{"compound": "cassiterite (SnO2)", "system": "temperature: 300", "method": "DFT-HSE06", "κ_L along the highest-κ_L direction (BTE, HSE06, 300 K) [W/m-K]": 61.13, "isotropic average of κ_l at 300 K in the absence of isotopic disorder (HSE06 Boltzmann transport calculation) [W/m-K]": 49.44, "relative weight of the four-phonon channel in the scattering of phonons that carry heat, from HSE06-based Boltzmann transport at 300 K [%]": 3.5, "κ-weighted median phonon MFP (HSE06, BTE, 300 K) [nm]": 83.6, "phonon thermal conductivity along a at 300 K from the BTE with HSE06 force constants [W/m-K]": 39.68, "lattice thermal conductivity κ_b at 300 K from HSE06 BTE calculations [W/m-K]": 39.68, "expt.": "thermal conductivity = 55 W/(m K) (rutile, in the basal plane)"}
{"compound": "Rb2Pd3Te4", "space_group": "Fmmm", "system": "temperature: 300", "method": "DFT-HSE06", "κ_L along the highest-κ_L direction (BTE, HSE06, 300 K) [W/m-K]": 0.60, "isotropic average of κ_l at 300 K in the absence of isotopic disorder (HSE06 Boltzmann transport calculation) [W/m-K]": 0.45, "relative weight of the four-phonon channel in the scattering of phonons that carry heat, from HSE06-based Boltzmann transport at 300 K [%]": 23.0, "κ-weighted median phonon MFP (HSE06, BTE, 300 K) [nm]": 5.9, "phonon thermal conductivity along a at 300 K from the BTE with HSE06 force constants [W/m-K]": 0.60, "lattice thermal conductivity κ_b at 300 K from HSE06 BTE calculations [W/m-K]": 0.55}
{"compound": "GeTe2", "space_group": "I-42d", "system": "temperature: 300", "method": "DFT-HSE06", "κ_L along the highest-κ_L direction (BTE, HSE06, 300 K) [W/m-K]": 1.64, "isotropic average of κ_l at 300 K in the absence of isotopic disorder (HSE06 Boltzmann transport calculation) [W/m-K]": 1.38, "relative weight of the four-phonon channel in the scattering of phonons that carry heat, from HSE06-based Boltzmann transport at 300 K [%]": 21.0, "κ-weighted median phonon MFP (HSE06, BTE, 300 K) [nm]": 17.3, "phonon thermal conductivity along a at 300 K from the BTE with HSE06 force constants [W/m-K]": 1.21, "lattice thermal conductivity κ_b at 300 K from HSE06 BTE calculations [W/m-K]": 1.21}
{"compound": "Be4WO7", "space_group": "F-43m", "system": "temperature: 300", "method": "DFT-HSE06", "κ_L along the highest-κ_L direction (BTE, HSE06, 300 K) [W/m-K]": 40.30, "isotropic average of κ_l at 300 K in the absence of isotopic disorder (HSE06 Boltzmann transport calculation) [W/m-K]": 41.28, "relative weight of the four-phonon channel in the scattering of phonons that carry heat, from HSE06-based Boltzmann transport at 300 K [%]": 3.0, "κ-weighted median phonon MFP (HSE06, BTE, 300 K) [nm]": 146.9, "phonon thermal conductivity along a at 300 K from the BTE with HSE06 force constants [W/m-K]": 40.30, "lattice thermal conductivity κ_b at 300 K from HSE06 BTE calculations [W/m-K]": 40.30}
{"compound": "VO", "space_group": "Pmmn", "system": "temperature: 300", "method": "DFT-HSE06", "remark": "without scattering by spins", "κ_L along the highest-κ_L direction (BTE, HSE06, 300 K) [W/m-K]": 64.71, "isotropic average of κ_l at 300 K in the absence of isotopic disorder (HSE06 Boltzmann transport calculation) [W/m-K]": 54.79, "phonon thermal conductivity along a at 300 K from the BTE with HSE06 force constants [W/m-K]": 64.71, "lattice thermal conductivity κ_b at 300 K from HSE06 BTE calculations [W/m-K]": 53.26, "lattice thermal conductivity along the c axis at 300 K (BTE, HSE06) [W/m-K]": 46.30}
{"compound": "ZnGaGeN3", "space_group": "C2221", "system": "temperature: 300", "method": "DFT-HSE06", "κ_L along the highest-κ_L direction (BTE, HSE06, 300 K) [W/m-K]": 79.34, "isotropic average of κ_l at 300 K in the absence of isotopic disorder (HSE06 Boltzmann transport calculation) [W/m-K]": 81.49, "relative weight of the four-phonon channel in the scattering of phonons that carry heat, from HSE06-based Boltzmann transport at 300 K [%]": 3.0, "κ-weighted median phonon MFP (HSE06, BTE, 300 K) [nm]": 361.4, "phonon thermal conductivity along a at 300 K from the BTE with HSE06 force constants [W/m-K]": 70.10, "lattice thermal conductivity κ_b at 300 K from HSE06 BTE calculations [W/m-K]": 72.36}
{"compound": "Ca3V2O8", "space_group": "P21/c", "system": "temperature: 300", "method": "DFT-HSE06", "κ_L along the highest-κ_L direction (BTE, HSE06, 300 K) [W/m-K]": 2.36, "isotropic average of κ_l at 300 K in the absence of isotopic disorder (HSE06 Boltzmann transport calculation) [W/m-K]": 1.95, "relative weight of the four-phonon channel in the scattering of phonons that carry heat, from HSE06-based Boltzmann transport at 300 K [%]": 22.9, "κ-weighted median phonon MFP (HSE06, BTE, 300 K) [nm]": 9.2, "phonon thermal conductivity along a at 300 K from the BTE with HSE06 force constants [W/m-K]": 1.92, "lattice thermal conductivity κ_b at 300 K from HSE06 BTE calculations [W/m-K]": 1.59, "expt.": "Ca3V2O8 (R3c): thermal conductivity = 1.4 W/(m K) (single crystal)"}
{"compound": "AlVO4", "space_group": "Cmcm", "system": "temperature: 300", "method": "DFT-HSE06", "κ_L along the highest-κ_L direction (BTE, HSE06, 300 K) [W/m-K]": 24.55, "isotropic average of κ_l at 300 K in the absence of isotopic disorder (HSE06 Boltzmann transport calculation) [W/m-K]": 20.70, "relative weight of the four-phonon channel in the scattering of phonons that carry heat, from HSE06-based Boltzmann transport at 300 K [%]": 3.5, "κ-weighted median phonon MFP (HSE06, BTE, 300 K) [nm]": 42.1, "phonon thermal conductivity along a at 300 K from the BTE with HSE06 force constants [W/m-K]": 24.55, "lattice thermal conductivity κ_b at 300 K from HSE06 BTE calculations [W/m-K]": 20.31}